Formula; Theory; Result
(10-13) grain boundary in Ru with S for its roomy atom and its tight atom taken out, in a 2-fold cell; PET-MAD (a learned potential); "segregation energy normalized by the number of defects -0.232 eV; excess volume per unit grain boundary area 0.552 Å"
Mo Σ17(410) GB with two S atoms substituted for Mo (one at the loose site, one at the tight site); PET-MAD (a learned potential); "segregation energy normalized by the number of defects -1.73 eV; grain boundary formation energy 0.497 J m⁻²; excess volume per unit grain boundary area 1.02 Å"
a (10-12) grain boundary in Ru with C in hole 3; r2SCAN meta-GGA; "segregation energy normalized by the number of defects -0.158 eV; excess volume per unit grain boundary area 0.526 Å"
C-doped Cu Σ9(221) grain boundary (interstitial sites 2 and 3 + open substitutional site); r²SCAN (VASP, on a learned potential's structure, coarse mesh); "segregation energy normalized by the number of defects -1.01 eV; grain boundary formation energy -1.68 J m⁻²"